Simulation summary

KNiO$_{2}$ [#122] by r2SCAN+U → net spin moment 0.00 μB/atom
La$_{3}$Ga$_{2}$CrO$_{9}$ [#5] by r2SCAN+U → formation energy per atom -3.10 eV per atom
Ti$_{2}$WNi [#225], (111) surface, spin polarization neglected by GGA-PBEsol → electron work function 3.99 eV
Zr6Ni16Si7 [Fm-3m] by r²SCAN → average formation energy E$_{f}$ for a vacancy set 1.95 eV